Compound; System; Method; Remark; Core-level C 1s binding-energy shift (relative to C bonded to 3 H and C in gaseous acetone) [eV]
dehydrated amorphous SiO₂ surface exposing strained silicon atoms and bearing 1.4 free OH groups per square nanometer; "C atom (bonded to 3 H and C; C-C 1.47 Å) of intact adsorbed acetone, at a coverage of 0.69/nm²"; PBEsol ΔSCF on r2SCAN+rVV10 geometries; "not checked against measurements; one small patch, and a learned potential made the glass; the surface is metastable, as it has a lower form; at best metastable, as a reacted form is lower"; 0.60